Computed values

BaMgGeS4 (space group I-4) by HSE06 → computed minimum direct band gap 3.53 eV
Li4NH (space group I4_1/a) by r2SCAN+rVV10 → magnetization M 0.00 μB/atom